{"compound": "C15 NbCo2", "space_group": "Fd-3m", "system": "+1% biaxial strain in the (001) plane", "method": "r²SCAN", "calculated band gap [eV]": 0.0, "measured": "unstrained NbCo2 (MgCu2 type, Fd-3m): band gap = 0 eV (a metal, no gap)"}
{"compound": "CdSnZn2Te4", "space_group": "C2/m, #12", "system": "+3% biaxial (010) strain at constant perpendicular cell length", "method": "HSE", "calculated band gap [eV]": 0.0}
{"compound": "Al6AsN5", "space_group": "P31m, #157", "method": "HSE", "calculated band gap [eV]": 4.0}
{"compound": "BePb3S2Te2", "space_group": "R3m, #160", "method": "HSE", "calculated band gap [eV]": 0.9}
{"compound": "Ba3Mg2Zn", "space_group": "P4/mmm, #123", "method": "GGA-PBEsol", "calculated band gap [eV]": 0.0}
{"compound": "PbGeSi6", "space_group": "R3m", "method": "TASK", "remark": "doubtful: the gap is so narrow that the bands may be crossed or inverted", "calculated band gap [eV]": 0.1}
{"compound": "BaAg2GeSSe3", "space_group": "P1, #1", "system": "uniaxial strain ε = -2% along [100]", "method": "r2SCAN+D3(BJ)", "calculated band gap [eV]": 0.7}
{"compound": "MgIn2Te4", "space_group": "I4/m, #87", "method": "M08-HX", "calculated band gap [eV]": 3.6}
{"compound": "Pb2SnS2Te", "space_group": "P-3m1", "system": "at 2 GPa", "method": "HSE", "calculated band gap [eV]": 0.4}
{"compound": "MgS", "space_group": "P4_2/mnm, #136", "method": "TASK", "calculated band gap [eV]": 6.0}
{"compound": "Rb2PdF5", "space_group": "P4/mmm, #123", "system": "under 7.5 GPa", "method": "r²SCAN", "calculated band gap [eV]": 0.0}
{"compound": "Ti2NbGa", "space_group": "Fm-3m, #225", "method": "DFT-LDA", "calculated band gap [eV]": 0.0}
{"compound": "B3N2P", "space_group": "I-4m2", "method": "HSE", "calculated band gap [eV]": 2.4}
{"compound": "Cu2CdGeSTe3", "space_group": "Cm, #8", "method": "r²SCAN", "calculated band gap [eV]": 0.2}
{"compound": "AtCl3", "space_group": "Cmc21", "method": "r2SCAN+rVV10", "calculated band gap [eV]": 1.6}
{"compound": "Sr3Ti2ZrO9", "space_group": "P-3m1, #164", "system": "under biaxial strain of +1.2% in the (0001) plane", "method": "HSE03", "calculated band gap [eV]": 3.3}
{"compound": "ordered Ba2Si0.5Ge0.5S2Se2", "space_group": "Pm, #6", "system": "uniaxial strain ε = +1.5% along [010]", "method": "HSE", "calculated band gap [eV]": 3.2}
{"compound": "Ca2ThS4", "space_group": "Cmmm, #65", "system": "uniaxial strain ε = -4.5% along [001]", "method": "DFT-LDA", "calculated band gap [eV]": 1.9}
{"compound": "In3BP3As", "space_group": "Amm2", "method": "HSE", "calculated band gap [eV]": 0.7}
{"compound": "ZrNb3C2N2", "space_group": "P3m1, #156", "system": "with the lattice vectors of TaNb3C2N2", "method": "HSE12+SOC", "calculated band gap [eV]": 0.0}
{"compound": "Li4SrAs2", "space_group": "R-3m, #166", "method": "M11", "calculated band gap [eV]": 5.7}
{"compound": "Cu2ZnSiS2Se2", "space_group": "Fmm2, #42", "method": "DD-r2SCANH", "calculated band gap [eV]": 2.1}
{"compound": "Ti3Au2NiInAl2", "space_group": "Amm2, #38", "method": "HSE", "calculated band gap [eV]": 0.0}
{"compound": "InGaAlN3", "space_group": "P3m1, #156", "system": "uniaxial strain ε = +2% along [0001]", "method": "GGA-PBEsol", "calculated band gap [eV]": 0.7}
{"compound": "Hg3S2Se", "space_group": "Imm2, #44", "system": "with the lattice vectors of Cd3S2Se", "method": "DFT-LDA", "calculated band gap [eV]": 0.0}
{"compound": "HfSnS4", "space_group": "P2/m, #10", "method": "evGW0@r2SCAN", "calculated band gap [eV]": 1.1}
{"compound": "Cs2NaAsBr2Cl4", "space_group": "I4/mmm, #139", "method": "HSE", "calculated band gap [eV]": 3.6}
{"compound": "LaPb3", "space_group": "R-3m", "method": "HISS", "calculated band gap [eV]": 0.0, "measured": "LaPb3 (Cu3Au type, Pm-3m): band gap = 0 eV (a metal, no gap)"}
{"compound": "Na3H2At", "space_group": "I4/mmm, #139", "system": "under biaxial strain of +1% in the (001) plane", "method": "r2SCAN+rVV10", "calculated band gap [eV]": 3.7}
{"compound": "anatase HfO2", "system": "uniaxial strain ε = -2% along [001]", "method": "PBE0", "calculated band gap [eV]": 6.7, "measured": "HfO2 (phase not stated): band gap = 5.6 eV (approximate, gate dielectric)"}
{"compound": "SrB2HfO6", "space_group": "R-3c", "method": "HSE", "calculated band gap [eV]": 7.1}
{"compound": "C40 MoSi2", "system": "under biaxial strain of -2.4% in the (10-10) plane", "method": "B1WC", "calculated band gap [eV]": 0.6}